Computed values

## SnTaSe4 (space group P-3m1)
LDA results
density of states within about 0.4 eV of the Fermi level: 0.327 states/eV per atom

## schreibersite (triiron phosphide), S_P center, 25% S doping
PW91 results
density of states within about 0.4 eV of the Fermi level: 0.839 states/eV per atom
spin polarisation near the Fermi level: -42.12 %
net spin moment of the cell: 24.51 μB
largest spin moment on one atom: 2.377 μB

## PtTe2 (space group P-3m1), neutral H interstitial, 27-atom cell
r²SCAN+D3(BJ) results
density of states within about 0.4 eV of the Fermi level: 0.351 states/eV per atom

## Pt4SSe3Te4 (space group P3m1)
r²SCAN results
density of states within about 0.4 eV of the Fermi level: 0.315 states/eV per atom

## Al2CuRu (space group P4/mmm), Si_Al center, sublattice concentration 1/16
PBEsol results
density of states within about 0.4 eV of the Fermi level: 0.394 states/eV per atom

## SnGa (space group I-4m2)
PBE results
density of states within about 0.4 eV of the Fermi level: 0.552 states/eV per atom

## AlGaNAs (space group P3m1)
PBE+D3(BJ) results
density of states within about 0.4 eV of the Fermi level: 0.106 states/eV per atom

## PdSe2 (space group Pa-3), Au substituting for Pd, 1 in 8
optB88-vdW results
density of states within about 0.4 eV of the Fermi level: 0.560 states/eV per atom